Within LAK + Boltzmann transport with a constant relaxation time, HgSr (space group Pm-3m, No. 221) (r2SCAN-relaxed structure) (remark: the same calculation in r2SCAN missed its lab check on Hall coefficients for a constant mean free path) is found to have a weak-field ordinary Hall coefficient at 295 K of 0.005 ×10⁻¹⁰ m³/C.
Within r²SCAN, an O atom (bonded to 3 In and 1 Zn; to 2 In and 1 Zn without the defect; 3.44 Å from the defect) at interstitial H (charge +1; as a hydroxyl; nearest metals In at 2.6 Å, In at 2.6 Å, Ga at 2.8 Å, Zn at 3.4 Å and In at 3.5 Å) in amorphous InGaZnO4 of low density (4.75 g/cm³) (remark: such values missed their lab check; a learned potential made the glass; the sign means little, as η is near 1) is found to have a ¹⁷O C_Q of 2.41 MHz and a quadrupole asymmetry parameter η of 0.94.